Computed values

G0W0 from r²SCAN + r²SCAN+rVV10 relaxation energies gives a substitutional niobium impurity at the arsenic site (Nb_As) in alpha-As2Te3 (space group C2/m) (4i lattice site, nearest-neighbour shell of 6 Te atoms, mean separation 2.87 Å) (remark: not converged with the cell's size; spin-orbit coupling matters here, and is left out; less sure for a partly filled d or f shell; a charge may not be stable; not checked against measurements) a transition level above valence band (+1/-2) of 0.60 eV. HSE06 ΔSCF on r²SCAN+rVV10 geometries predicts that a C atom (in C3H9Si; bonded to 3 H and Si; one of 3 alike) of reacted SiMe3(NMe2) (split into C3H9Si (on O) and C3H9N (with CH3 from the slab, with no bond to the surface)) on α-cristobalite SiO2(101) with a surface OCH3 density of 4.9 nm⁻² (0.61 nm⁻² coverage) (remark: not checked against measurements; other products may be lower) has a core-level C 1s binding-energy shift (relative to C bonded to 3 H and Si in gaseous SiMe3(NMe2)) of -0.99 eV. RPBE//rev-vdW-DF2 predicts that the reaction HCOOH* → CHOH* + O* on Ru(0001) precovered with 1.3 (Cp) per nm² (1.59 nm² cell) has an activation barrier from the adsorbed reactant of 0.97 eV. r²SCAN gives an extra S atom in amorphous Ti35Al15N50 (mean over cells, without zero-point energy) (remark: not checked against measurements; the glass itself settled at a saddle, which makes this unsure; an unconverged hop may be higher; one hop may have a higher saddle; for H in metallic glasses such barriers are mostly above the measured ones; a learned potential made the glass) an activation energy of permeation (per atom, from triplet S2 gas) of 1.81 eV. r²SCAN gives an O atom (bonded to 2 Ga and 1 Zn; 2.49 Å from the defect) at interstitial H (charge -1; as a hydroxyl; nearest metals Ga at 2.3 Å, Zn at 2.5 Å, Ga at 2.7 Å, Zn at 2.8 Å and Ga at 2.9 Å) in amorphous Ga-Zn oxide (Ga:Zn = 2:1) (remark: such values missed their lab check; a learned potential made the glass; metals trap two of the electrons) a quadrupole coupling C_Q of ¹⁷O of 6.16 MHz and a field-gradient asymmetry η of 0.34. HSE06 predicts that Al on Ga's site next to Ca on Ga's site in wurtzite GaN (space group P63mc) (charge +1, spin 1, about C1 symmetry, nucleus: Ga with 4 N at 1.91 to 1.98 Å, 4.07 Å from the atom with the most spin) (remark: the isotropic part lacks core polarization) has a principal ⁶⁹Ga hyperfine value (smallest in size) of -41.0 MHz, a principal ⁶⁹Ga hyperfine value (middle in size) of -43.0 MHz and a principal ⁶⁹Ga hyperfine value (largest in size) of -44.6 MHz. transition-state theory on rev-vdW-DF2//r²SCAN+rVV10 predicts that the etch step Cl2(g) → Cl (on a further Si) + Cl (on a further Si), with the surface's Si-Si and Si-Si parted, and Si-F formed (the first reaction of Cl2 near the Si-Si back bond of (*Si)SiF3; once the site has reacted with 2 F2) on Si(111), with one F on each top Si atom (1.15 nm² cell) (remark: r2SCAN+rVV10 missed its lab check on barriers; an adsorbed atom starts beneath the surface; another bond may react more easily) has a log10 of the rate of crossing the barrier in s⁻¹ (from the gas at 1 Torr, per free site, 25 °C) of -11.1, a log10 of the rate of crossing the barrier in s⁻¹ (from the gas at 1 Torr, per free site, 250 °C) of -5.5, a log10 of the rate of crossing the barrier in s⁻¹ (from the gas at 1 Torr, per free site, 600 °C) of -2.3, a log10 of the rate constant of crossing the barrier in s⁻¹ (from the adsorbed state, 25 °C) of -4.2 and a log10 of the rate constant of crossing the barrier in s⁻¹ (from the adsorbed state, 250 °C) of 2.5. HSE06+rVV10 on r²SCAN+rVV10 geometries gives single Cs atom on S-deficient freestanding monolayer 1T-PtS2, with a closest pair of S atoms removed from the top and bottom surfaces (remark: not checked against measurements; the empty opening is metastable) a barrier to pass through the sheet from where it lands of 4.44 eV. r²SCAN ΔSCF gives the lanthanum-oxygen pair (La_Al–O_i) in corundum (Al2O3) (charge -2, atom: Al with 6 O at 1.86 to 1.92 Å, 3.3 Å from the defect) (remark: such values missed their lab check, which had only other elements) a core-level Al 2p binding-energy shift (relative to the perfect crystal) of -0.96 eV, an initial-state part of the Al 2p shift (relative to the perfect crystal) of -0.95 eV and a final-state (screening) part of the Al 2p shift (relative to the perfect crystal) of -0.01 eV. LAK ΔSCF on r²SCAN geometries predicts that an O atom (neighbours Zn at 1.90 Å (which has 4 O), In at 2.14 Å (5 O), In at 2.17 Å (6 O), In at 2.48 Å (7 O); 3.91 Å from the defect) at an O vacancy holding one H (charge -1; as H on metal; the missing O was bonded to 3 In; nearest metals In at 1.9 Å, In at 2.0 Å, In at 3.4 Å, In at 3.5 Å and Zn at 3.5 Å) in amorphous In-Zn-O with In:Zn = 5:1 (remark: not checked against measurements; a learned potential made the glass; it may ionize in a larger cell; metals trap two of the electrons, and in HSE06 such forms are almost never as stable as charge +1; without the cell's charged background, about 0.2 eV higher per unit of positive charge) has a core-level O 1s binding-energy shift (relative to its element's mean in the defect-free film) of -0.90 eV. r²SCAN-D4//ωB97X-D3(BJ) predicts that the gas-phase oxidative addition Rh(EtCp)(CO) + H2O → RhH(EtCp)(OH)(CO) (remark: the same calculation in ωB97M-V missed its lab check on transition metals' reaction enthalpies) has a reaction enthalpy at 298 K of -76.5 kJ/mol. RPBE//r²SCAN+rVV10 predicts that the reaction Hf* + 4 F* + H2O(g) → Hf vacancy + HfF3(OH)(g) + HF(g) at a top Hf atom (originally bonded to 6 F; already out on the surface, 6.3 Å from its lattice site) on HfO2(-111) (monoclinic, fluorinated surface, 18.3 F/nm²) (restructured surface, 1.31 nm² supercell) (remark: r2SCAN+rVV10 missed its lab check on which materials etch; the surface has many rebuilt forms, and lower ones may exist; the surface is metastable, as it has a lower form) has an overall reaction energy per atom removed of 1.44 eV.